DFT results

At the HISS level, a Si dangling bond (backed by two Si and one Ge) with P in place of the Si near the interface of SiO2 on Si0.5Ge0.5(001) strained to Si (within Si0.5Ge0.5, 0.8 Å from interface no. 2) (remark: one site in one model; not checked against measurements) shows a passivation reaction energy (negative if exothermic) exchanging atoms with black P and Si (Fermi level at mid-gap of Si0.5Ge0.5) of -1.28 eV. At the DFT-r2SCAN level, a Si dangling bond with three N back-bonds where P replaces the Si, near the Si3N4/GaN interface on the polar faces (GaN(000-1)/a-Si3N4, N face, interface 2, distance 5.1 Å into a-Si3N4) (remark: one site in one model; not checked against measurements) shows a passivation reaction energy (negative if exothermic) exchanging atoms with black P and Si (Fermi level at mid-gap of GaN) of -0.05 eV.